Simulation summary

We ran HSE on Fe on Ga's site near the interface of Al2O3 on GaN(0001) (3.4 Å into the GaN from interface 1, the Ga face, (0001), of GaN against Al2O3) (remark: one site in one model; one charge is only metastable) and found that its ε(+1/0) − E_VBM, GaN is -0.03 eV.
When N replacing O near the interface of SiO2 on the polar GaN surfaces (1.3 Å deep in a-SiO2 on Ga-face GaN (0001), interface 1, 1 Ga + 1 Si neighbours) is calculated with HISS (remark: one site in one model; a metastable level in HSE06; the same calculation in HSE06 missed its lab check), the ε(+1/0) − E_VBM, GaN is 1.46 eV.
When a Ga vacancy with added 3 H near the interface of Al2SiO5 on GaN(0001) (Ga-face GaN(0001)/Al2SiO5, interface no. 1, 3.5 Å on the GaN side) is calculated with HSE (remark: one site in one model; one charge is only metastable; includes a wider rearrangement of the stack; an unsure charge correction; its depth differs with its charge; this method missed its lab check), the ε(+2/+1) − E_VBM, GaN is -0.71 eV.
We ran HISS on Ga replacing Si near the interface of Si3N4 on the polar GaN surfaces (Ga-face (0001) GaN/a-Si3N4 interface 1, site 4.0 Å into the Si3N4, bonded to 4 N) (remark: one site in one model; a metastable level in HSE06; the same calculation in HSE06 missed its lab check) and found that its ε(0/-1) − E_VBM, GaN is 1.06 eV.
When an Al vacancy near the pseudomorphic Al0.5Ga0.5N/GaN(0001) interface (1.0 Å deep in Al0.5Ga0.5N, from interface 2 (N-polar (000-1) GaN against Al0.5Ga0.5N), 4-fold N coordinated) is calculated with r²SCAN (remark: one site in one model; one charge is only metastable; a broken-symmetry spin state; the same calculation in HSE06 missed its lab check), the ε(+1/0) − E_VBM, GaN is -0.05 eV.